DFT results

With r2SCAN+U, we obtain for triclinic MnNb3(PO4)6 in P1 an effective mass of electrons of 4.80 m_0.

With r2SCAN+U, we obtain for tetragonal CuCoFeF6 (copper cobalt iron fluoride) in P4_2nm an effective mass of electrons of 7.10 m_0.

Calculations on AuInI4 in I-4 with r2SCAN+rVV10 yield an effective mass of electrons of 0.40 m_0.

Calculations on Lu2Mo4O15 in P21/c with r²SCAN yield an effective mass of electrons of 4.50 m_0.

Calculations on rhombohedral K3Tm3US8 (potassium thulium uranium sulfide) in R-3m with r2SCAN+rVV10 yield an effective mass of electrons of 10.00 m_0.

With r²SCAN, we obtain for cubic Li2MgSi (lithium magnesium silicide) in P-43m an effective mass of electrons of 0.50 m_0.

With r2SCAN+rVV10, we obtain for monoclinic C15H16N2OS in P2_1 an effective mass of electrons of 11.00 m_0.

Calculations on monoclinic SrFeO2Br in C2/m with r2SCAN+U yield an effective mass of electrons of 37.00 m_0.

With r2SCAN+rVV10, we obtain for hexagonal tetraphosphorus decaoxide an effective mass of electrons of 0.68 m_0.

With r2SCAN+rVV10, we obtain for KNaCe2Se4 in P2/m an effective mass of electrons of 25.00 m_0.

Calculations on Sr2PdMoO6 in C2/m with r²SCAN yield an effective mass of electrons of 0.73 m_0.

With r²SCAN, we obtain for Cs3KAs2O5 in Cm an effective mass of electrons of 1.10 m_0.